{"compound": "Heusler MgNi₂Sn", "method": "r²SCAN", "avg. imaginary dielectric constant from band-to-band transitions (800–2500 nm)": 4.6, "⟨σ_abs⟩/V over the 700–1350 nm band for a small sphere in H₂O [μm² per μm³]": 11.3, "⟨σ_abs⟩/V over the 400–700 nm band for a small sphere in H₂O [μm² per μm³]": 17.9}
{"compound": "BaGaBi₂", "space_group": "C2/c", "method": "r²SCAN", "avg. imaginary dielectric constant from band-to-band transitions (800–2500 nm)": 16.4, "⟨σ_abs⟩/V over the 700–1350 nm band for a small sphere in H₂O [μm² per μm³]": 4.6, "⟨σ_abs⟩/V over the 400–700 nm band for a small sphere in H₂O [μm² per μm³]": 12.7}